First-principles data

We ran DFT (r2SCAN) on Ia-3 In2O3 containing 1.9×10²¹ Se atoms/cm³ in place of 4.17% of the O atoms (regularly spaced neutral dopants, constrained to the pristine r2SCAN cell, no SO coupling) (remark: not checked against measurements) and found that its shift on doping of the lowest level into which the valence band edge splits is -0.135 eV, its spectral weight of the lowest level into which the valence band edge splits is 19 %, its shift on doping of the second-lowest level into which the valence band edge splits is -0.011 eV, its spectral weight of the second-lowest level into which the valence band edge splits is 62 %, its shift on doping of the third-lowest level into which the valence band edge splits is 0.683 eV and its spectral weight of the third-lowest level into which the valence band edge splits is 7 %.

When an ordered monolayer of the sulfonic acid C8H18O3S (R-SO3H → RSO3* + ½ H2, R = octyl) on clean iridium (111) surface (areal density 3.93 nm⁻², 1-molecule supercell) is calculated with rev-vdW-DF2 (remark: not checked against measurements; a thicker slab probably binds a little more strongly), the reaction energy per molecule (from the uncoated surface and the gas, negative if favourable) is -1.54 eV and the reaction energy per area (from the uncoated surface and the gas, negative if favourable) is -6.1 eV/nm².

When Cu impurity in cubic NiSi2 (nickel disilicide) (Fm-3m, No. 225) (Δμi ≤ 0 and vacancy E_f ≥ 0 as the only bounds on the rich limits, no limits from other compounds) is calculated with optB86b-vdW on r2SCAN geometries (remark: the same calculation in r2SCAN missed its lab check), the equilibrium activation energy of diffusion by Si vacancies, from its most stable site (Ni-rich) is 1.71 eV and the equilibrium activation energy of diffusion by Si vacancies, from its most stable site (Si-rich) is 2.20 eV.

When perovskite SrHfO3 with 1 Ce for Hf in 8 formula units (stress-free, space group P-1, pseudocubic axes a ≤ b ≤ c) is calculated with DFT (LDA) (remark: the same calculation in PBEsol on the r2SCAN+rVV10 structure missed its lab check), the optical permittivity along a is 4.55, the optical permittivity along b is 4.60 and the optical permittivity along c is 4.59.

We ran RPBE//rev-vdW-DF2 on the reaction Co(Me-amd)* + H* → Co* + HMe-amd* on Co/Si-terminated CoSi2(110) (HMe-amd: N,N'-dimethylacetamidine, Me-amd: N,N'-dimethylacetamidinate) and found that its activation barrier from the separately adsorbed reactants is 1.07 eV.

We ran DFT (r2SCAN) on an ordered alloy with Mg substituting for 1 of 16 Mo atoms in Mo (molybdenum) (Im-3m, No. 229) (Mo15Mg (Pm-3m), neutral cell, [100] uniaxial tension with lateral and shear stresses relaxed) and found that its transverse strain (along [010], at 1% tensile strain) is -0.3 %, its transverse strain (along [010], at 2.5% tensile strain) is -0.7 %, its transverse strain (along [010], at 5% tensile strain) is -1.3 %, its transverse strain (along [010], at 7.5% tensile strain) is -1.9 %, its transverse strain (along [010], at 10% tensile strain) is -2.6 % and its transverse strain (along [010], at 12.5% tensile strain) is -3.4 %.

When (V_N + O) near the interface of GaN(0001) with overlying Al2SiO5 (1.5 Å from the Al2SiO5/Ga-face GaN(0001) interface (interface 1), on the GaN side) is calculated with hybrid DFT (HSE06) (remark: one site in one model; this method missed its lab check), the isotropic Ga-69 hyperfine coupling of the atom with the most spin (charge state 0) is 3507.7 MHz.

We ran PBEsol ΔSCF on HSE06 geometries on an O atom (bonded to 2 Si at 1.62 to 1.65 Å with an angle of 109°; 5.3 Å from the defect's centre; 2.0 Å into the amorphous SiO2 from the interface) at an O vacancy (charge 0; 6.2 Å into the amorphous SiO2 from the interface) in a stack of monoclinic HfO2(001)/amorphous SiO2 stack (remark: atoms' shifts narrowly missed their lab check; one small model of the interface) and found that its core-level O 1s binding-energy shift (relative to the same atom without the defect) is -0.02 eV, its initial-state part of the O 1s shift (relative to the same atom without the defect) is -0.02 eV and its final-state (screening) part of the O 1s shift (relative to the same atom without the defect) is 0.00 eV.

When interstitial O in VSi2 (P6222) (another low site, O next to 2 Si and 2 V, 1.66 Å from the nearest ideal Si site) is calculated with DFT (r2SCAN) (remark: rough, from a coarse k-mesh), the relaxation volume is 10.7 Å³.

When substitutional germanium on an molybdenum site in a-Mo2C (avg. over sites) is calculated with RPBE on r2SCAN geometries (remark: not checked against measurements; a learned potential made the glass; only 1 site gave a value; sites were chosen for an easy hop of the host's atom), the barrier to hop into a neighbouring Mo vacancy is 1.16 eV and the activation energy of the vacancy hop relative to Mo's own (barrier difference less binding) is 0.37 eV.

When the N(O)-Hf(In) complex in bixbyite indium sesquioxide (Ia-3, No. 206) (ground-state structure at each charge state q) is calculated with hybrid DFT (HSE06) (remark: the pair may not be bound; not checked against measurements), the relaxation volume (charge +1, Fermi level at the valence band top) is 1.5 Å³ and the relaxation volume (charge +1, Fermi level at the conduction band bottom) is 7.5 Å³.

When a Ga atom (bonded to 4 O; 1.71 Å from the defect) at an O vacancy holding one H (charge +1; as H on metal; the missing O was bonded to 2 Ga and 1 Zn; nearest metals Ga at 1.7 Å, Ga at 1.7 Å, Zn at 2.6 Å, Ga at 3.5 Å and Zn at 3.5 Å) in non-crystalline In–Ga–Zn oxide with [In]:[Ga]:[Zn] = 2:3:1 is calculated with DFT (r2SCAN) (remark: not checked against measurements; a learned potential made the glass; includes a lasting rearrangement of the glass; without the cell's charged background, about 0.2 eV higher per unit of positive charge; with the core hole its sign may differ), the initial-state Ga 1s binding-energy shift (relative to its element's mean in the defect-free film) is 0.05 eV and the initial-state Ga 1s binding-energy shift (relative to the same atom without the defect) is 0.01 eV.

When the Lu(Hf)-C(O) complex in monoclinic hafnium dioxide (P21/c, No. 14) (charge +2, spin 1/2, on the O site with 3 Hf at a mean 2.08 Å, about C1 symmetry, nucleus: Lu with 6 O at 2.13 to 2.28 Å and 1 C at 2.65 Å, part of the defect, 2.65 Å from the atom with the most spin) is calculated with DD-PBE0 on HSE06 geometries (remark: the isotropic part lacks core polarization), the isotropic ¹⁷⁵Lu hyperfine coupling a is -11.1 MHz and the axial ¹⁷⁵Lu hyperfine coupling b (A∥ = a + 2b) is 1.47 MHz.

We ran TASK on r2SCAN+rVV10 geometries on (001)-oriented polar orthorhombic Hf0.5Zr0.5O2 (space group Pca2_1) between short-circuited oxygen-terminated IrO2(100) electrodes (8 cation planes thick, ordered alloy, rutile IrO2 strained to fit the film, abrupt single-domain model, polarization counted from cubic fluorite, with 1 O removed for each outermost cation at its top interface, polarized away from the top interface) (remark: not checked against measurements; an electrode reconstructed) and found that its out-of-plane electric field in the film (negative if it opposes the polarization) is -5.1 MV/cm.

When Rh on Ge's site in diamond-cubic Ge (Fd-3m) (in its lowest form at each charge) is calculated with hybrid DFT (HSE06), the isotropic principal value of the elastic dipole (positive if it expands the crystal) (charge +1, Fermi level at the valence band top) is -1.8 eV.

We ran B3LYP-D4/C-PCM on the third transition state in the aqueous cleavage of the Si-C bond of SiF3-CH2Cl (a cluster model of a low-k film, as made or after a plasma) by HF2⁻ (3 further explicit waters, etchant at 1 mol/L, associative path; at this point: Si-C breaks and 2 H transfers) and found that its Si-C distance (bond to the leaving group) is 2.384 Å and its magnitude of the imaginary frequency is 1113 cm-1.

When the aqueous cleavage of the Al-As bond of Al(OH)2(H2O)-AsH2 (a cluster model of AlAs) by HBr (3 further explicit waters, etchant at 1 mol/L, its parts already together, direct path with no adduct) is calculated with ωB97M-V/C-PCM//B3LYP-D4 (remark: this method missed its lab check; the change with temperature is unreliable; the metal has fewer neighbors than in many solids, so may react far more easily than its film; the metal may hold too few waters; ωB97M-V's barriers on metals are below measured ones), the log10 of the Eyring rate per bond in s⁻¹ (80 °C, 1 mol/L of preassociated etchant) is 3.6.

We ran HSE06 on r2SCAN+rVV10 geometries on Mg- and Mo-codoped o-HfO2 (Pca2₁), Mg at 3.12% and Mo at 3.12% of the cation sublattice (zero pressure, one Hf30MgMoO64 SQS) (remark: not checked against measurements) and found that its calculated band gap (counting any defect levels) is 2.95 eV.

When the point defect Ag(Al) in luzonite-type AlGa3As4 (alloy with ordered site occupancies) is calculated with r2SCAN with HSE06 band edges (remark: less sure for a partly filled d or f shell), the transition level above valence band (0/-1) is 0.45 eV, the transition level below conduction band (0/-1) is 1.22 eV, the transition level above valence band (-1/-2) is 0.84 eV and the transition level below conduction band (-1/-2) is 0.83 eV.

When the reaction Ta((CH3)3CN)(N(CH3)2)3* → Ta(CH3C(CH2)(CH3)N)(N(CH3)2)3* + H* on N-terminated ε-TaN(10-11) is calculated with RPBE//rev-vdW-DF2, the activation barrier from the adsorbed reactant is 0.68 eV and the energy of the transition state relative to the gas-phase reactant is -0.36 eV.

When an O atom (bonded to 4 Zn; 2.82 Å from the defect) (the lower in coupling of 2 such) at interstitial H (charge -1; as H on metal; nearest metals Zn at 1.8 Å, In at 2.0 Å, Zn at 2.8 Å, Zn at 3.0 Å and In at 3.0 Å) in amorphous In-Zn oxide (In:Zn = 1:2) is calculated with LAK on r2SCAN geometries (remark: such values missed their lab check; a learned potential made the glass; usually not the lowest form at this charge), the quadrupole coupling C_Q of ¹⁷O is -2.60 MHz.

We ran ωB97M-V//ωB97X-D3(BJ) on gaseous NiClF and found that its ground-state spin multiplicity is 3.

When SiH2Cl2* dissociating into SiHCl2* and H* on Ru/Si-terminated RuSi (CsCl type) (110) precovered with 16.5 Ru per square nanometre (simulation cell of 0.97 nm² in the surface plane) is calculated with rev-vdW-DF2 (remark: not checked against measurements; the program warned about an electronic state; an adsorbed state may be short-lived; it may split as it lands; the surface itself rearranges), the reaction energy (each species adsorbed separately) is -2.11 eV.

We ran r2SCAN ΔSCF on r2SCAN+rVV10 geometries on a W atom (in CH3F4W; bonded to 4 F and C, and to O of the surface) of the adsorbed product of the step O-WF5* + AlMe3 → O-WMeF4* + AlMe2F (earlier: WF6 binds at O-H and loses F as HF) on α-cristobalite SiO2(101) slab with single (Q3) silanols at a coverage of 4.9 nm⁻² (adsorption density 0.61 nm⁻²) (remark: its lab check passed, but had no case like this; its calibration, in a metal, may not carry over; the product may have lower forms; less sure, as electrons probably drifted into a level that the hole pulls down; functionals disagree widely; less sure for a transition metal in a compound) and found that its core-level W 4f7/2 binding energy (from the vacuum level of the adsorbate-free surface, calibrated to one measured line) is 43.07 eV.

When the reaction MoCl5* → MoCl4* + Cl* on Si-terminated tetragonal MoSi2(112) precovered with 5.6 I per nm² (1.24 nm² cell) is calculated with harmonic transition-state theory on RPBE//rev-vdW-DF2 (remark: the surface itself rearranges; the layer rearranges into a higher form than its reference, and a lower one may exist; the search may have missed a lower arrangement of the layer), the log10 of the backward rate constant in s⁻¹ (300 °C, per site at unit coverages) is 13.1.

When a C atom (in C2H5Zn; bonded to 2 H, C and Zn) of the adsorbed product of the step O-H* + ZnEt2 → O-ZnEt* + C2H6 on hydroxyl-terminated hexagonal La2O3(0001) with a surface OH density of 10.0 nm⁻² (adsorption density 0.83 nm⁻²) is calculated with PBEsol ΔSCF on r2SCAN+rVV10 geometries (remark: not checked against measurements; one of several forms of this termination; the surface is metastable, as it has a lower form; the product may have lower forms; a little less sure, as it converged slowly), the core-level C 1s binding-energy shift (relative to C bonded to 2 H, C and Zn in gaseous ZnEt2) is -2.05 eV.

We ran ωB97M-V with measured sublimation enthalpies and rev-vdW-DF2's formation energy of the solid on the reaction Ru(C6H6)(chd)(g) + AlH(CH3)2(g) → RuAl(s) + 2 C6H6(g) + 1/2 H2(g) + 2 CH4(g) (chd: 1,3-cyclohexadiene) (remark: this method missed its lab check) and found that its reaction enthalpy at 298 K is -4.20 eV.

We ran transition-state theory on r2SCAN+rVV10 on the etch step (*N)2(*NH)SiF + HF(g) → (*N)(*NH)SiF2 + *NH (HF breaking the Si-N back bond (to *N)) on non-crystalline Si3N4 with surface concentrations [NH2] = 4.3 nm⁻² and [NH] = 4.3 nm⁻² (1.16 nm² slab cell, reaction at the Si with starting bonds of 1.61 Å to F and 1.70, 1.78 and 1.82 Å to N, of which the 1.78 Å one is cleaved) (remark: this method missed its lab check on barriers; a higher saddle may lie on the way; its edge-sharing tetrahedra may be unusually reactive; one patch of a glass that a learned potential made; one site of one small amorphous model; the surface is metastable, as it has a lower form) and found that its log10 of the rate of crossing the barrier in s⁻¹ (from the gas at 1 Torr, per free site, 250 °C) is -4.3 and its log10 of the rate of crossing the barrier in s⁻¹ (from the gas at 1 Torr, per free site, 600 °C) is -1.7.

We ran r2SCAN ΔSCF on HSE06 geometries on a Si atom (bonded to 1 H at 1.51 Å, 1 O at 1.68 Å and 2 Si at 2.32 to 2.35 Å; bonded to the added H; 0.3 Å into the Si from the interface) at interstitial H (charge -1; 1.1 Å into the amorphous SiO2 from the interface) in a stack of SiO2/Si(110) stack (remark: atoms' shifts narrowly missed their lab check; one small model of the interface; the frozen core made Si's shifts 12% too large in test molecules) and found that its core-level Si 2p binding-energy shift (relative to the same atom without the defect) is -0.66 eV.

When W on Hf's site next to interstitial H in HfZrO4 (Pc) (polar orthorhombic phase, Hf and Zr in alternate (001) planes, charge +1, spin 1, about C1 symmetry, nucleus: O with 1 W at 2.07 Å, 2 Zr at 2.15 to 2.28 Å and 1 Hf at 2.23 Å, 2.07 Å from the atom with the most spin) is calculated with hybrid DFT (HSE06) (remark: the sign means little, as η is near 1), the quadrupole coupling eQVzz/h of ¹⁷O is 1.61 MHz and the field-gradient asymmetry η is 1.

We ran DD-r2SCAN on Fe on Ga's site next to a vacancy of N in wurtzite GaN (P63mc) (net spin 4 μB at charge +2 and 5 μB at charge +1) (remark: such values missed their lab check) and found that its relaxation energy (charge +2, from the geometry of charge +1) is 0.92 eV, its Huang Rhys factor (charge +2, from the geometry of charge +1) is 55, its effective phonon energy (charge +2, along the +2/+1 configuration coordinate) is 14 meV, its relaxation energy (charge +1, from the geometry of charge +2) is 0.99 eV, its Huang Rhys factor (charge +1, from the geometry of charge +2) is 42 and its effective phonon energy (charge +1, along the +2/+1 configuration coordinate) is 21 meV.

When gaseous InMe2(SiH3) (name: dimethyl(silyl)indium) is calculated with binary-encounter-Bethe (BEB) theory on G0W0 levels//ωB97X-D3(BJ) (remark: not checked against measurements), the electron-impact ionization rate coefficient (Maxwellian electrons, kT = 2 eV) is 5.8e-16 m³/s, the electron-impact ionization rate coefficient (Maxwellian electrons, kT = 3 eV) is 4.3e-15 m³/s, the electron-impact ionization rate coefficient (Maxwellian electrons, kT = 5 eV) is 2.6e-14 m³/s and the electron-impact ionization rate coefficient (Maxwellian electrons, kT = 10 eV) is 1.2e-13 m³/s.